| formula | method | remark | activation barrier relative to the adsorbed reactant [eV] |
|---|---|---|---|
| surface reaction cyclo[C(CH2CH3)(O)CCCCH](a) → CH3CH2C(C)(O)CHCC(a) on the Ru(10-15) facet | r2SCAN+rVV10//rev-vdW-DF2 | the same calculation in rev-vdW-DF2 missed its lab check; the barrier may be too low, as DFT didn't follow the whole path | 0.29 |
| the reaction MoHCp(CO)* → MoH(Cp)* + CO* on Mo(110) | rev-vdW-DF2 | this method missed its lab check; only an estimate, as no saddle converged; further bonds break past the saddle | 0.95 |
| SiH2F(ads) → SiH2(ads) + F(ads) on the Rh(211) surface | RPBE//rev-vdW-DF2 | a bond is so stretched that an adsorbate may be little more than its pieces; only an estimate, as no saddle converged | 1.21 |